With r²SCAN on r²SCAN+rVV10 geometries, we obtain for a surface O atom (bonded to H and 2 Hf; donating an H bond to F; 0.1 Å above the adsorbate-free surface's top heavy atom) beside reacted HF (split into F (on Hf) and H (on O)) on pristine monoclinic HfO2(001) (adsorbed at an areal density of 0.95/nm²) (remark: the surface is metastable, as it has a lower form; other products may be lower) a Q_Bader of O (ground state) of -1.36 e and an O Bader charge (core-hole state, incl. hole charge) of -0.82 e.
Calculations on a surface O atom (bonded to H, and to C of the adsorbate; accepting an H bond from O, donating an H bond to O; 0.5 Å above the adsorbate-free surface's top heavy atom) beside reacted CF2 (turned into CHF2O (with OH from the slab, on Si)) on (101) surface of α-cristobalite SiO2 with a single-silanol density of 4.9 nm⁻² (adsorbed at an areal density of 0.61/nm²) with r²SCAN on r²SCAN+rVV10 geometries (remark: other products may be lower) yield a Q_Bader of O (ground state) of -1.27 e and an O Bader charge (core-hole state, incl. hole charge) of -0.76 e.
With DFT (r2SCAN), we obtain for Tc replacing Al (Tc_Al) in corundum (aluminium oxide) (charge -2, atom: O with 3 Al at 1.77 to 1.89 Å and 1 Tc at 2.15 Å, 2.1 Å from the defect) a QTAIM atomic charge of O in the ground state of -1.61 e and a Δq_Bader(O) relative to the pristine bulk of 0.06 e.
Calculations on an O atom (in C4H12HfO4; bonded to C and Hf; O-C 1.40 Å, O-Hf 1.92 Å; one of 2 alike) of reacted Hf(OMe)4 (inserted into a surface Ge-Si bond) on H-terminated Si0.5Ge0.5(100)-(2×1) (one H per dimer atom) (adsorbed at an areal density of 0.82/nm²) with r²SCAN on r²SCAN+rVV10 geometries (remark: one random arrangement of the alloy; other products may be lower) yield a Q_Bader of O (ground state) of -1.22 e, an O Bader charge (core-hole state, incl. hole charge) of -0.70 e, a ΔN_Bader of the adsorbate (core-hole state minus ground state, overestimates charge transfer) of 0.23 and a spread of the O 1s initial-state shifts across like atoms (highest minus lowest) of 0.05 eV.
With r²SCAN on r²SCAN+rVV10 geometries, we obtain for a surface O atom (bonded to Ga and In, and to O of the adsorbate; 2.3 Å below the adsorbate-free surface's top heavy atom) beside adsorbed atomic O on bare amorphous InGaZnO4 (coverage 0.86 per nm²) (remark: one small patch, and a learned potential made the glass; a bond of the surface opens; less sure, as electrons probably drifted into a level that the hole pulls down) an O Bader charge (core-hole state, incl. hole charge) of -0.45 e.
With DFT (r2SCAN), we obtain for interstitial Zr in monoclinic ZrO2 (P21/c) (charge +4) an average Bader charge of 2 O atoms 4.0 Å from the defect center of -1.29 e and a net Bader charge of one oxygen atom located 4.4 Å from the centre of the defect of -1.32 e.